Calculated properties

a free-standing (100) film of 8 cation layers cut from rock salt (Fm-3m) MgO, 2×2 cell, with 2 H2O taken up on each face per 35 Å² cell | r2SCAN+rVV10 (remark: not checked against measurements) | mean surface M–(μ_5-O) bond distance 2.10 Å | average Bader charge of 5-fold coordinated surface O -1.65 e | average bond length d$_{avg}$ between surface H$_{2}$O and its 1 coordinating cation 2.21 Å | mean net Bader charge of H$_{2}$O attached to 1 cation at the surface -0.05 e